Simulation summary

Task: estimate the vdW-DF3-opt2 result for LiDyS2 (R-3m).
Answer: formation energy -1.96 eV/atom

Task: estimate the DFT-r2SCAN result for hexagonal Tc₃Zr₂Si (P6₃/mmc, No. 194).
Answer: formation energy -0.55 eV/atom

Task: estimate the DFT-r2SCAN result for tetragonal BeIrLu (P4/nmm, No. 129).
Answer: formation energy -0.76 eV/atom

Task: estimate the DFT-r2SCAN result for tetragonal CrFe₃Ba₄O₈ (P4/mmm, No. 123).
Answer: formation energy -2.20 eV/atom

Task: estimate the r2SCAN+rVV10 result for orthorhombic LaNH₂Te (Pnma, No. 62).
Answer: formation energy -1.09 eV/atom

Task: estimate the DFT-r2SCAN result for tetragonal IrLaPH (P4/nmm, No. 129).
Answer: formation energy -1.05 eV/atom

Task: estimate the r2SCAN+rVV10 result for MnSiN2 (P-4m2).
Answer: formation energy -1.05 eV/atom

Task: estimate the DFT-r2SCAN result for hexagonal Mn₂CaBaO₆ (P6̄2c, No. 190).
Answer: formation energy -2.57 eV/atom